## In5AlN4As2 (Cm)
PET-OMAD-S (machine-learned potential) results
E$_{form}$: -0.07 eV/atom

## Mo$_{3}$CrN$_{4}$ (P2/m)
PBEsol results
remark: doubtful: it includes the strain energy of another functional's geometry
E$_{form}$: -0.59 eV/atom

## BiRuO3 (R3c)
r²SCAN results
remark: doubtful: it includes the strain energy of another functional's geometry
E$_{form}$: -1.07 eV/atom

## IrCu (P-6m2)
PBE results
E$_{form}$: 0.13 eV/atom

## MgB$_{2}$H$_{8}$ (P-3m1)
r2SCAN+D3(BJ) results
remark: doubtful: it includes the strain energy of another functional's geometry
E$_{form}$: -0.14 eV/atom

## Ta$_{3}$NbC$_{4}$ (Pmmm)
vdW-DF-cx results
E$_{form}$: -0.67 eV/atom

## TaW$_{2}$MoSi$_{8}$ (P2/m)
PBE results
E$_{form}$: -0.39 eV/atom

## Ga$_{4}$As$_{3}$Sb (Cm)
PBEsol results
E$_{form}$: -0.23 eV/atom

## Sr2ZrTiO6 (Fm-3m)
PBE results
remark: doubtful: it includes the strain energy of another functional's geometry
E$_{form}$: -3.17 eV/atom

## GeSc4Te7 (P-3m1)
rev-vdW-DF2 results
E$_{form}$: -1.00 eV/atom

## SbGaSe$_{2}$Te, nanosheet
MACE-MPA-0 (machine-learned potential) results
E$_{form}$: -0.26 eV/atom

## TaVMo (P3m1)
optB88-vdW results
E$_{form}$: -0.07 eV/atom

## AlB$_{5}$As$_{6}$ (P-6m2)
PBE+D4 results
remark: doubtful: it includes the strain energy of another functional's geometry
E$_{form}$: 0.67 eV/atom

## Sr3HfSn2O9 (P4/mmm)
PBEsol results
remark: doubtful: it includes the strain energy of another functional's geometry
E$_{form}$: -2.65 eV/atom

## Zr$_{6}$CN$_{5}$ (P-3m1)
WC results
E$_{form}$: -2.01 eV/atom

## KLiNb$_{2}$O$_{6}$ (R32)
PBE results
E$_{form}$: -2.51 eV/atom